Calculations on C9H13N3O4 (P-1) with r²SCAN+rVV10 yield a conduction-band effective mass of 8.50 mₑ.
With r²SCAN+rVV10, we obtain for C11H11Br2NO5 (P-1) a 2p orbital population per N atom (occupied states) of 3.0, a barycentre of the filled part of the N 2p band referenced to the valence band edge E_v of -4.99 eV, a 4p orbital population per Br atom (occupied states) of 5.0 and a barycentre of the filled part of the Br 4p band referenced to the valence band edge E_v of -2.77 eV.
Calculations on Ga3Zr2Hf3 (P63/mcm) with r2SCAN yield a magnetisation μ_0M of 0.082 T and a degree of spin polarisation at the Fermi energy of -3 %.
With r²SCAN+rVV10, we obtain for indium bismuthide (P4/nmm) a mean energy of the filled bismuth 6p states measured from the Fermi level of -2.43 eV.
With HSE06, we obtain for V2TaCsO8 (P21/m) a computed band-gap energy of 4.2 eV.
With r2SCAN, we obtain for GaMoHf (Imma) a DOS(E_F) of 0.62 per eV per atom.
With r2SCAN, we obtain for YPt4Ga (Cmcm) a color coordinate L* of 82, a CIE 1976 a* coordinate of -1, a CIELAB b* of 4 and a CIELAB chroma of 4.
Calculations on Zn2Au4Sr (I4/mmm) with r2SCAN yield a ΔH_f of -0.5 eV atom⁻¹.